compound, system, method, remark, "lowest removal energy found among the sites, with any ligands supplied by the surface [eV]"
"initially bare CoSi2(111), ending in a Si-Co-Si trilayer, after adsorbing 3.6 F per nm²", "removal of one surface atom as CoF3(g), 1.10 nm² cell", r²SCAN+rVV10, not checked against measurements; an upper bound, 7.28